Calculated properties

With DFT-PBEsol, we obtain for the Sc-Hf-Cd compound Sc₄HfCd₅ (space group P4/mmm) a density of states within about 0.2 eV of the Fermi level of 1.062 states/eV per atom, a shear modulus (Hill average) of 34.57 GPa, a Young's modulus (Hill average) of 90.87 GPa, an elastic constant C11 of 99.66 GPa, an elastic constant C12 of 71.77 GPa and an elastic constant C13 of 73.75 GPa.

With r2SCAN+rVV10, we obtain for the tin zinc cadmium telluride Sn₂ZnCdTe₄ (space group P3m1) (under biaxial strain of +2% in the (0001) plane, other dimensions fixed) a mean distance to the nearest neighbour of 2.793 Å, a shortest distance from Te to its first shell of neighbours of 2.635 Å and a longest distance from Te to its first shell of neighbours of 2.966 Å.